Simulation summary

1. hexagonal CoPt5 (P-62m), (10-10) slab, 8.2 Å slab: r2SCAN largest single-site spin moment (m_max) 2.331 μB
2. orthorhombic perovskite potassium niobium oxide, substitutional Si impurity at the O site (Si_O) (6-fold site), 1-in-18 replacement: PBEsol (remark: doubtful: differences from other cells or methods may come from unequal k-meshes, smearings or other settings) largest single-site spin moment (m_max) 0.647 μB
3. inverse Heusler Fe2CoSi, (1 1 0) slab, 7.8 Å slab: optB88-vdW largest single-site spin moment (m_max) 2.634 μB
4. CoO (P63mc), (11-20) surface, 8.6 Å film: BEEF-vdW (remark: not the ground state) largest single-site spin moment (m_max) 2.055 μB